First-principles data

[HSE06] MgIn3Sn2, (010)-oriented film, ~14 Å thick, indexed on the ordered crystal's axes, outermost Sn replaced by Ge: vacuum work function = 4.13 eV
[r2SCAN] orthorhombic ZrRuIn (space group Cmcm), (010) surface, film thickness 11.8 Å: vacuum work function = 3.92 eV
[PBEsol] tetragonal ZrIrPtZn (space group I-4m2), (100) surface, film thickness 8.2 Å: vacuum work function = 4.39 eV
[BLYP] tetragonal Sr6MgAg (space group I4/mmm), (100) surface, film thickness 11.4 Å: vacuum work function = 0.96 eV
[r2SCAN] NiCu2Al2, (010)-oriented film, approximately 7 Å in thickness, {001}-oriented in the parent tetragonal frame, indium in place of the outermost aluminum: vacuum work function = 4.45 eV
[PBEsol] tetragonal LaYInGa (space group P4mm), (110) surface, film thickness 13.0 Å: vacuum work function = 3.42 eV
[HSE03] D019 Ni3Sn, (10-10) surface, film thickness 13.6 Å: vacuum work function = 4.37 eV
[r2SCAN] tetragonal ordered GaP0.75Sb0.25 (space group I-42m), (100) surface, film thickness 5.6 Å (remark: doubtful: the cells may differ in a second way, such as a distortion that only some of them made, so their differences needn't come from the stated change): vacuum work function = 4.99 eV
[LDA] Ru3RhPt2 (space group P3m1), (11-20) surface, 8.1 Å film: vacuum work function = 5.17 eV
[HSE06] hexagonal ZrAgAl (space group P-6m2), (11-20) surface, film thickness 4.5 Å: vacuum work function = 4.08 eV
[HSE06] cubic EuPd3 (space group Pm-3m), (111) surface, film thickness 7.1 Å: vacuum work function = 3.56 eV
[HSE06] monoclinic Mg2IrZn2 (space group C2/c), (001) surface, film thickness 9.9 Å: vacuum work function = 3.91 eV
[mBEEF] tetragonal ScRh2Si (space group I4/mmm), (100) surface, film thickness 8.2 Å: vacuum work function = 3.97 eV
[PBEsol] trigonal Ba2TiMnSe6 (space group P-3m1), (10-10) surface, film thickness 12.0 Å (remark: not the ground state): vacuum work function = 4.08 eV
[r2SCAN] hexagonal Zr6GeBi2 (space group P-62m), (10-10) surface, film thickness 19.8 Å: vacuum work function = 3.74 eV
[HSE06] ZrAu2, (100) film, about 7 Å thick, with Cu for the outermost Au (remark: doubtful): vacuum work function = 3.60 eV
[v2-sregTM] Hf2TiSe2Te4, neutral tellurium vacancy (next to 1 Hf and 2 Ti) in a sheet, supercell of 27 atoms: vacuum work function = 4.79 eV
[PBEsol] K2AuCoO4 (space group Amm2), (010) surface, 6.6 Å film: vacuum work function = 3.22 eV
[HSE06] tetragonal Ir2Rh (space group I4_1/amd), (001) surface, film thickness 22.9 Å: vacuum work function = 5.42 eV
[HSE06] rhombohedral Hf2ZrN2 (space group R3m), (11-20) surface, film thickness 6.4 Å: vacuum work function = 3.50 eV
[PBEsol] hexagonal Sc3RhAl3Sn2 (space group P-62m), (10-10) surface, film thickness 6.0 Å: vacuum work function = 3.87 eV
[HISS] orthorhombic CaNi2P4 (space group Fddd), (100) surface, film thickness 6.4 Å: vacuum work function = 4.47 eV
[HISS] rhombohedral Nb6Cr7 (space group R-3m), (10-11) surface, film thickness 4.2 Å: vacuum work function = 3.52 eV
[PBEsol] SrScSn, (100)-oriented film, ~7 Å thick, indexed on the ordered crystal's axes: vacuum work function = 3.24 eV